{"compound": "NaIn2UBr8", "space_group": "P2/m", "method": "r²SCAN+rVV10", "N(E_F) including spin-orbit coupling [per eV per atom]": 0.56}